{"formula": "low quartz (SiO2)", "case": "substitutional Sn impurity at the Si site next to a substitutional B impurity at the Si site, charge 0, spin 1/2, about C1 symmetry, nucleus: Sn with 4 O at 1.90 to 1.97 Å, part of the defect, 1.97 Å from the atom with the most spin", "xc": "PBEsol on HSE06 geometries", "remark": "the isotropic part lacks core polarization", "Fermi contact term of the ¹¹⁹Sn hyperfine interaction [MHz]": 218, "axial hyperfine parameter b(¹¹⁹Sn) in A∥ = a + 2b [MHz]": -8.20}
{"formula": "amorphous InGaZnO4 quenched at 270 K/ps", "case": "O atom (bonded to 2 In and 1 Ga; 3.04 Å from the defect) at interstitial H (charge +1; as a hydroxyl; nearest metals Ga at 2.4 Å, Zn at 2.6 Å, Ga at 2.6 Å, In at 2.7 Å and In at 2.7 Å)", "xc": "HSE06 on r2SCAN geometries", "remark": "such values missed their lab check; a learned potential made the glass", "¹⁷O C_Q [MHz]": 5.38}
{"formula": "monoclinic HfO2", "sg": "P21/c", "case": "C on O's site next to F on O's site, in its lowest form at each charge", "xc": "HSE06 hybrid DFT", "remark": "the supercell may bias an open shell's anisotropy; not checked against measurements", "E_f(strained) − E_f(unstrained) for q = +2 at E_F = E_VBM, hydrostatic ΔV/V_0 = -1.5% [meV]": 44, "E_f(strained) − E_f(unstrained) for q = +2 at E_F = E_VBM, hydrostatic ΔV/V_0 = +1.5% [meV]": -62, "strain-induced shift in formation energy under -2% in-plane biaxial strain on (001), q = +2, E_F = E_VBM [meV]": 42, "strain-induced shift in formation energy under +2% in-plane biaxial strain on (001), q = +2, E_F = E_VBM [meV]": -201, "formation energy change ΔE_form at the VBM for defect charge +2 (uniaxial stress ∥ [100], -1% strain) [meV]": -16, "formation energy change ΔE_form at the VBM for defect charge +2 (uniaxial stress ∥ [100], +1% strain) [meV]": 8}
{"formula": "hydrogen-passivated Si(100)-2×1 surface with a single H on every dimer atom", "case": "C atom (in CO2; bonded to 2 O, and to Si of the surface) of reacted CO2 (inserted into a surface Si-Si bond), adsorbed at an areal density of 0.85/nm²", "xc": "PBEsol ΔSCF on r2SCAN+rVV10 geometries", "remark": "other products may be lower; less sure, as electrons probably drifted into a level that the hole pulls down", "C 1s binding energy (referenced to the vacuum level of the adsorbate-free surface, calibrated to one measured line) [eV]": 292.03}
{"formula": "aqueous conversion of [Ta(O2)2(OH)2(H2O)]⁻ (distorted pentagonal bipyramidal, singlet, ligand bound by 4 O) to [Ta(O2)2(OH)2]⁻ (trigonal prismatic, singlet, ligand bound by 4 O)", "case": "balanced by liquid water; ligand, in any protonation state: peroxide", "xc": "LC-ωPBE-D3(BJ)/SMD//B3LYP-D4 with no outer waters", "remark": "not checked against measurements", "standard ΔG at 25 °C [kJ mol⁻¹]": 6.1}
{"formula": "Mo(C6H6)2 adsorbed on Mo(111)", "xc": "r2SCAN+rVV10//rev-vdW-DF2", "remark": "the same calculation in rev-vdW-DF2 missed its lab check", "binding energy to the surface (negative if bound) [eV]": -1.76, "formation energy w.r.t. Mo(s) + CH4(g) + H2(g) [eV]": 14.26}